At the HSE06 level, an O vacancy holding one H in amorphous In-Ga-Mg oxide (In:Ga:Mg = 1:1:1) (remark: a learned potential made the glass; not checked against measurements) shows a standard deviation over sites of the reaction energy per H of filling the vacancy from H2 gas (charge 0 when empty and +1 when filled, Fermi level at the conduction band minimum) of 0.45 eV and a standard deviation over sites of the reaction energy per H of filling the vacancy from H2 gas (charge +2 when empty and +1 when filled, Fermi level at the conduction band minimum) of 0.47 eV.

According to HSE06 on r2SCAN geometries, an O atom (bonded to 4 In; 3.15 Å from the defect) at interstitial H (charge -1; as a hydroxyl; nearest metals In at 2.6 Å, In at 2.6 Å, In at 2.7 Å, In at 2.8 Å and In at 3.1 Å) in amorphous In-Ga-Zn oxide (In:Ga:Zn = 10:1:1) (remark: such values missed their lab check; a learned potential made the glass; it may ionize in a larger cell; metals trap two of the electrons, and in HSE06 such forms are almost never as stable as charge +1) has a quadrupole coupling C_Q of ¹⁷O of 3.30 MHz.

According to DD-PBE0 on HSE06 geometries, the Nb-Al pair (Nb$_\text{Sn}$–Al$_\text{Sn}$) in tetragonal rutile tin(IV) oxide (charge +1, spin 1/2, about Cs symmetry, nucleus: Sn with 6 O at 2.07 to 2.08 Å, 4.61 Å from the atom with the most spin) (remark: the isotropic part lacks core polarization) has an isotropic ¹¹⁹Sn hyperfine coupling a of 16.0 MHz and an axial ¹¹⁹Sn hyperfine coupling b (A∥ = a + 2b) of 0.39 MHz.

According to DD-r2SCAN, the S-Ga pair (S$_\text{Ge}$–Ga$_\text{Ge}$) in germanium (spin state with total moment 1 μB for defect charge 0 and 0 μB for defect charge -1) (remark: it has rearranged away from the named sites; such values missed their lab check) has a relaxation energy (charge 0, from the geometry of charge -1) of 0.56 eV and a relaxation energy (charge -1, from the geometry of charge 0) of 0.16 eV.

According to HSE06, a F dopant on an O site (F$_\text{O}$) in A-type lanthanum(III) oxide (at the O site with 6 La neighbors (average distance 2.73 Å), spin moment 0 μB in the +1 charge state and 1 μB in the 0 charge state) (remark: the host also self-traps holes; such energies were too low in their lab check) has a vertical emission energy if radiative (hole capture at charge 0) of 3.98 eV.

According to HSE06, P on Si's site near the interface of SiO2 on Si(001) (model 3) (1.5 Å into the amorphous SiO2 from interface 2, at a site bonded to 4 O, Fermi level at the VBM of Si, against black P and Si) (remark: one site in one model; not checked against measurements) has a formation energy (charge +1) of 2.81 eV.

According to r2SCAN, an O atom (bonded to 3 In and 1 Zn; 2.77 Å from the defect) at an O vacancy holding one H (charge -1; as H on metal; the missing O was bonded to 3 In and 1 Zn; nearest metals In at 1.6 Å, In at 2.0 Å, Zn at 2.1 Å, In at 2.7 Å and In at 3.4 Å) in non-crystalline In–Ga–Zn oxide with [In]:[Ga]:[Zn] = 5:1:3 (remark: not checked against measurements; a learned potential made the glass; it may ionize in a larger cell; metals trap two of the electrons, and in HSE06 such forms are almost never as stable as charge +1; without the cell's charged background, about 0.2 eV higher per unit of positive charge; with the core hole its sign may differ) has an initial-state O 1s binding-energy shift (relative to its element's mean in the defect-free film) of -0.02 eV and an initial-state O 1s binding-energy shift (relative to the same atom without the defect) of -0.07 eV.

According to PBEsol on r2SCAN geometries, a La dopant on a Mo site (La$_\text{Mo}$) in molybdenum monophosphide in P$\bar{6}$m2 (remark: not checked against measurements) has a solution energy (against bulk La and bulk Mo) of 2.86 eV.

At the DD-PBE0 on HSE06 geometries level, Ca on Y's site in cubic Y2O3 in Ia-3 (charge 0, spin 1/2, on the Y site with 6 O at a mean 2.28 Å, about C1 symmetry, nucleus: Ca with 6 O at 2.29 to 2.52 Å, part of the defect, 2.52 Å from the atom with the most spin) (remark: a lower, rearranged state exists; the isotropic part lacks core polarization) shows an isotropic ⁴³Ca hyperfine coupling a of 0.89 MHz and an axial ⁴³Ca hyperfine coupling b (A∥ = a + 2b) of -0.68 MHz.

At the harmonic transition-state theory on r2SCAN+rVV10//rev-vdW-DF2 level, Rh(acac)3* ⟶ Rh(CH$_{3}$C(O)CHC(CH$_{2}$)O)(acac)2* + H* over Rh(111) at a precoverage of 3.2 C$_{2}$H$_{5}$ nm⁻² (1.57 nm² cell, acac: acetylacetonate) (remark: the same calculation in rev-vdW-DF2 missed its lab check on clean surfaces' barriers; any barrier to entering the layer is left out; the slab's lower magnetic state isn't used; may be too fast, as any rise to the separated fragments isn't counted) shows a log10 of the reaction probability per collision from the gas (300 °C, if the layer doesn't block it) of 0.0.

According to HSE06, interstitial C (C$_\text{i}$) in magnesium monoxide (in the q = +4 charge state) has an on-site force constant of C (in any direction) of 44.0 eV/Å².

At the RPBE//rev-vdW-DF2 level, the PtF$_{6}$* → PtF$_{5}$* + F* elementary reaction on Si-terminated PtSi ((011) facet, axes b < a < c) with an Si precoverage of 15.8 per nm² (slab cell with a surface area of 1.58 nm²) (remark: the surface itself rearranges; the layer rearranges into a lower form than its reference; the search may have missed a lower arrangement of the layer; no saddle, as the path falls straight to the products; a reactant or product has no intact minimum; further bonds break past the saddle) shows an energy of the proposed path's top relative to the gas-phase reactant of -6.17 eV.

At the r2SCAN level, monolayer SnTe in the SnS structure (at -2% biaxial strain, in a form that is relaxed from a start with the two planes slid opposite ways, and the metals close together between the chalcogens, on the polar form's lattice) (remark: not checked against measurements) shows an energy relative to the polar form of 114.87 meV per 4-atom cell.

According to DD-PBE0 on HSE06 geometries, the S-Fe pair (S$_\text{O}$–Fe$_\text{Ga}$) in monoclinic gallia (0 charge state, total spin 5/2, 3-coordinate O site (average O–Ga distance 1.91 Å) and 6-coordinate Ga site (average Ga–O distance 2.00 Å), approximate point group C1) has a net spin on all the Fe atoms of 4.26 electrons, a net spin on all the Ga atoms of 0.04 electrons, a net spin on all the O atoms of 0.56 electrons and a net spin on all the S atoms of 0.13 electrons.

According to HSE06, Ge/Ce co-substituted Pca2₁ Hf$_{0.5}$Zr$_{0.5}$O$_{2}$ (Ge on 3.12% of cation sites, Ce on 3.12% of cation sites) (σ = 0, single SQS configuration, Hf$_{15}$Zr$_{15}$GeCeO$_{64}$) has a mean static permittivity (at fixed strain) of 23.6, a static permittivity along the long axis a (at fixed strain) of 19.9, a static permittivity along b (at fixed strain) of 25.7 and a static permittivity along the polar axis c (at fixed strain) of 25.3.

At the PBEsol ΔSCF on r2SCAN+rVV10 geometries level, a surface In atom (bonded to 5 O, and to O of the adsorbate; 1.2 Å below the adsorbate-free surface's top heavy atom) beside the adsorbed product of the step O-Sn(OMe)3* + H2O → O-Sn(OH)(OMe)2* + MeOH (earlier: Sn(OMe)4 monomer binds at O-H and loses OMe as MeOH) on amorphous InGaZnO$_{4}$ with a surface OH density of 6.9 nm⁻² (coverage = 0.86/nm2) (remark: its lab check passed, but had no case like this; one small patch, and a learned potential made the glass; the surface is metastable, as it has a lower form; the product may have lower forms) shows a core-level In 3d5/2 binding-energy shift (relative to the substrate's own line) of 0.51 eV.